Calculated properties

MACE-MPA-0 (machine-learned potential) run on Y2Mn2CoNiGe4 (space group C222) finished: volume = 16.8 Å^3/atom
HSE06 run on Ir2In3 (space group P-3m1) finished: E_form = -0.24 eV atom⁻¹
PET-OMat-S (machine-learned potential) run on Mo5Si (molybdenum silicide) (space group Cmmm, #65) finished: volume = 15.2 Å^3/atom
r2SCAN+D3(BJ) run on ScLuTe3 (scandium lutetium telluride) (space group Cmc21, #36) finished: hole effective mass mh* harmonically averaged over directions = 0.377 m_e
PBEsol run on CdSc2Ag (space group P4/mmm) finished: E_form = -0.31 eV atom⁻¹
PBEsol run on Au-Mn compound Au3Mn2 (space group I4/mmm, #139) (remark: not the ground state; without LO-TO splitting) finished: highest phonon wavenumber at q = 0 (without LO–TO splitting) = 204 cm⁻¹
r2SCAN+SOC run on Nb3In (space group Pm-3n) finished: density of states within about 0.4 eV of the Fermi energy = 1.264 states/eV per atom
vdW-DF2 run on Hf2Ti2SSe7 (space group P3m1, #156), -1% biaxial strain in the (0001) plane finished: density of states within about 0.4 eV of the Fermi energy = 0.284 states/eV per atom, mean in-plane stress (negative in compression) = -1.196 GPa
SevenNet-0 (machine-learned potential) run on SnSi3Ge6 (space group Cm, #8), +2.25% shear strain between [010] and [100] finished: lowest optical-branch frequency at the BZ center (negative for an imaginary mode) = 58.92 cm⁻¹
rVV10 run on Sb2OSe2 (space group C2/m, #12) finished: electron band mass = 0.26 m_e
PET-OMAD-S (machine-learned potential) run on Ga5PBi3Sb (space group R3m, #160) finished: C44 = 18.85 GPa, Poisson's ratio νH in the Hill approximation = 0.303, longitudinal sound velocity vl (polycrystalline) = 3.353 km s⁻¹, polycrystalline transverse sound velocity = 1.781 km s⁻¹, elastic-constant Debye temperature TD = 193.9 K
HSE06 run on Heusler ZrPd2Al (space group Fm-3m), +3% biaxial strain in the (001) plane finished: lowest optical-branch frequency at the BZ center (negative for an imaginary mode) = 31.63 cm⁻¹
BEEF-vdW run on WTaTiC3 (space group P-6) finished: E_form = -0.14 eV atom⁻¹
r²SCAN run on Ag3NbS2TeSe (space group Cm, #8) finished: lattice parameter a = 8.413 Å, length of lattice vector b = 9.037 Å, unit-cell parameter c = 6.166 Å, calculated density = 4.875 g cm⁻³, mean nearest-neighbour distance = 2.472 Å, conventional unit cell angle β = 93.00 °
PET-OMat-S (machine-learned potential) run on NaCuF6 (sodium copper fluoride) (space group R-3m, #166), at 1.5 GPa finished: lowest optical-branch frequency at the BZ center (negative for an imaginary mode) = 53.79 cm⁻¹
HSE06 run on SiC3O8 (space group C2) finished: calculated band-gap energy = 8.99 eV